DFT results

## CeNi2Ge2 (space group I4/mmm)
GGA-PBE results
calculated VBM–CBM gap: 0.00 eV
lab value: band gap 0 eV (a metal, no gap)

## half-Heusler YNiSb, neutral Ne interstitial (Neᵢ), 24-atom cell, from the pure elements
PET-OMat-S (machine-learned potential) results
defect formation energy: 1.49 eV